DFT results

BaPdZn$_{2}$ (R3m, #160), $\mathrm{Ga_{Zn}}$ center (site 2 of 2), 1 in 16
functional: DFT-PBEsol
electronic DOS in a window of about ±0.4 eV centered on the Fermi energy: 0.544 states/eV per atom

V$_{2}$Ru$_{3}$ (I4/mmm, #139), $\mathrm{Mn_{V}}$ center, 1 in 10
functional: r²SCAN+rVV10
electronic DOS in a window of about ±0.4 eV centered on the Fermi energy: 0.742 states/eV per atom
degree of spin polarisation around E$_{F}$: 6.98 %
total magnetic moment per cell: 4.511 μ_B
largest atomic spin magnetic moment: 3.628 μ_B

Cu$_{2}$MoSe$_{4}$ (I$\bar{4}$2m, #121)
functional: optPBE-vdW
computed bandgap: 0.9 eV

Hf$_{3}$AuCu$_{2}$Zn$_{3}$ (P31m, #157), $\mathrm{V_{Cu}}^{×}$ center, 27-atom cell, from the pure elements
functional: hybrid DFT (HSE06)
remark: doubtful: it includes the strain energy of another functional's geometry
ΔE$_{f}$: 1.8 eV

Hf2SeTe3 (Pm), sheet, 3 layers
functional: rVV10
computed bandgap: 0.0 eV

Rb$_{2}$LiRhH$_{6}$(11$\bar{2}$0) slab (P$\bar{3}$m1, #164), 8.9 Å film
functional: DFT (LDA)
remark: doubtful: it includes the strain energy of another functional's geometry
surface energy per unit area: 0.4 J/m^2

YCuSTe (P21/c), (010) surface, 11.0 Å film
functional: hybrid DFT (HSE06)
conduction band minimum below the vacuum level: 4.5 eV

Li$_{3}$AcBi$_{2}$(11$\bar{2}$0) slab (P$\bar{3}$m1, #164), 4.8 Å film
functional: PET-MAD-S 1.6 (machine-learned potential)
surface energy per unit area: 0.6 J/m^2